RPBE on rescaled r2SCAN geometries gives a free-standing (100) nanofilm (thickness 0.88 nm) of CoSi (P213) (16 atomic layers, both faces Co/Si-terminated and cut 0.87 Å above the next Co/Si layer) (remark: not checked against measurements) a formation energy per atom relative to the parent bulk crystal at 0 K of 0.275 eV/atom and an energy relative to bulk, normalised to the nominal surface area (T = 0 K) of 1.77 J m⁻².
RPBE on rescaled r2SCAN geometries predicts that a free-standing (111) nanofilm (thickness 4.01 nm) of Al3Sc (Pm-3m) (17 atomic layers) (remark: not checked against measurements) has a formation energy per atom relative to the parent bulk crystal at 0 K of 0.059 eV/atom and an energy relative to bulk, normalised to the nominal surface area (T = 0 K) of 1.09 J m⁻².
PBEsol on rescaled r2SCAN geometries predicts that an isolated [110] nanowire with a diameter of 0.8 nm, made of AlPt (P213) (24 atoms per repeat, as Al12Pt12) (remark: not checked against measurements) has a formation energy per atom relative to the parent bulk crystal at 0 K of 0.938 eV/atom and an energy relative to bulk, normalised to the nominal surface area (T = 0 K) of 2.08 J m⁻².
r²SCAN predicts that a free-standing (111) nanofilm (thickness 0.47 nm) of Ag (Fm-3m) (2 atomic layers) (remark: not checked against measurements) has a formation energy per atom relative to the parent bulk crystal at 0 K of 0.411 eV/atom and an energy relative to bulk, normalised to the nominal surface area (T = 0 K) of 0.90 J m⁻².
RPBE on rescaled r2SCAN geometries gives a free-standing (100) nanofilm (thickness 0.54 nm) of Cu (Fm-3m) (3 atomic layers) (remark: not checked against measurements) a formation energy per atom relative to the parent bulk crystal at 0 K of 0.347 eV/atom and an energy relative to bulk, normalised to the nominal surface area (T = 0 K) of 1.23 J m⁻².
RPBE on rescaled PBEsol geometries predicts that a free-standing (110) nanofilm (thickness 0.69 nm) of Pt (Fm-3m) (5 atomic layers) (remark: not checked against measurements) has a formation energy per atom relative to the parent bulk crystal at 0 K of 0.446 eV/atom and an energy relative to bulk, normalised to the nominal surface area (T = 0 K) of 1.59 J m⁻².
RPBE on rescaled r2SCAN geometries gives an isolated [110] nanowire with a diameter of 0.79 nm, made of Mo (Im-3m) (14 atoms per repeat) (remark: not checked against measurements) a formation energy per atom relative to the parent bulk crystal at 0 K of 1.445 eV/atom and an energy relative to bulk, normalised to the nominal surface area (T = 0 K) of 2.89 J m⁻².
RPBE on rescaled r2SCAN geometries predicts that a free-standing 1.25 nm thick (001) film of TiSi (Pnma) (20 atomic layers, both faces Si/Ti-terminated and cut 1.13 Å above the next Si/Ti layer) (remark: not checked against measurements) has a formation energy per atom relative to the parent bulk crystal at 0 K of 0.262 eV/atom and an energy relative to bulk, normalised to the nominal surface area (T = 0 K) of 1.74 J m⁻².
RPBE on rescaled r2SCAN geometries gives an isolated [110] nanowire with a diameter of 0.95 nm, made of AsTa (I41md) (20 atoms per repeat, as Ta10As10) (remark: not checked against measurements; partly reconstructed from the ideal cut) a formation energy per atom relative to the parent bulk crystal at 0 K of 0.542 eV/atom and an energy relative to bulk, normalised to the nominal surface area (T = 0 K) of 1.17 J m⁻².
RPBE on rescaled r2SCAN geometries predicts that an isolated [111] nanowire with a diameter of 0.75 nm, made of Ta (Im-3m) (7 atoms per repeat) (remark: not checked against measurements) has a formation energy per atom relative to the parent bulk crystal at 0 K of 1.479 eV/atom and an energy relative to bulk, normalised to the nominal surface area (T = 0 K) of 2.41 J m⁻².
r²SCAN gives a free-standing 0.74 nm diameter [001] nanowire of NiSi (Pnma) (20 atoms per repeat, as Ni10Si10) (remark: not checked against measurements; partly reconstructed from the ideal cut) a formation energy per atom relative to the parent bulk crystal at 0 K of 0.859 eV/atom and an energy relative to bulk, normalised to the nominal surface area (T = 0 K) of 2.13 J m⁻².
RPBE on rescaled r2SCAN geometries gives a free-standing (111) nanofilm (thickness 2.2 nm) of Rh (Fm-3m) (10 atomic layers) (remark: not checked against measurements) a formation energy per atom relative to the parent bulk crystal at 0 K of 0.144 eV/atom and an energy relative to bulk, normalised to the nominal surface area (T = 0 K) of 1.79 J m⁻².